Within r2SCAN with HSE06 band edges, P(i) in sapphire (alumina) (remark: a lower state may be missing; an unsure finite-size correction; such peaks were too low in GaN) is found to have a peak photon energy emitted if electron capture by the +4 charge state is radiative of 3.73 eV.

B(i) in zinc-blende cadmium telluride in F-43m was studied in r2SCAN+rVV10 with HSE06 band edges (remark: a lower state may be missing; such peaks were too low in GaN), where its peak photon energy emitted if electron capture by the +3 charge state is radiative equals 0.49 eV.